DFT results

According to RPBE, Al substituting for Si at the Σ5 (310)[001] symmetric tilt grain boundary in fluorite CoSi2 (1.12 solute atoms per nm²) (remark: not checked against measurements; a lower structure may exist) has an energy of segregation from the same kind of site in bulk CoSi2 to the most stable site (negative if bound) of -0.51 eV.